Compound; Symmetry; Case; Functional; Result
rhombohedral InScY2N4; R-3m, no. 166; -; PET-OMat-S (machine-learned potential); "lowest optical phonon at the zone centre (negative if imaginary) 89.78 cm⁻¹; mean lattice thermal conductivity at 300 K 7.182 W/(m K); lattice thermal conductivity across the c axis at 300 K 8.142 W/(m K); lattice thermal conductivity along the c axis at 300 K 5.262 W/(m K); mean lattice thermal conductivity at 300 K with a single isotope of each element 7.185 W/(m K)"
MgAu; Pm-3m; on the lattice of MgPd; r2SCAN; resistivity at 300 K 3.8 μΩ cm